Simulation summary

compound, system, functional, remark, result
freestanding (-101)-oriented monoclinic HfO2 (P21/c) thin film with a thickness of 8 cation layers, NH3 coverage of 3 per 35 Å² on each side, r2SCAN+rVV10, not checked against measurements; some molecules are loosely bound and turn easily; sensitive to the arrangement of H; the k-mesh can miss a band edge, ionization energy of the surface with the higher vacuum level 4.70 eV; IP (surface with the lower vacuum level) 4.19 eV
a free-standing (001) film of 4 cation layers cut from polar orthorhombic (Pca21) ZrO2, "polar axis c, 1×2 cell, with 1 × (O²⁻ added on the positive face and O²⁻ taken off on the negative face) per 53 Å² cell", r2SCAN+rVV10, the same calculation in HSE06 missed its lab check; it may have no barrier to the lower form; only metastable; the k-mesh can miss a band edge, "IP (bulk VBM, P⁺ surface) 7.06 eV; bulk-referenced IP on the negative side of the polarization 7.92 eV"